{"compound": "a-HfO2 with a surface OH coverage of 6.7 per nm²", "system": "reaction O-H* + HfCl4 → O-HfCl3* + HCl at a full inhibitor layer of imidazole (bound by imidazole + OH* → C3H3N2* + H2O; 3.3 per nm²), 1.19 nm² surface unit cell, gas-phase pressure of 10 Pa", "method": "transition-state theory on rev-vdW-DF2//r2SCAN+rVV10", "remark": "not checked against measurements; an unconfirmed saddle; one patch of a glass that a learned potential made; with estimated vibrations", "Ea(from adsorbed state, 250 °C) in the Arrhenius rate law [eV]": 1.27, "log10 of the rate constant from the adsorbed state in s⁻¹ at 250 °C": 0.9, "log10 of the rate constant of the reverse reaction in s⁻¹ at 250 °C": 9.0, "log10 of the reactive sticking coefficient at 250 °C": -0.1}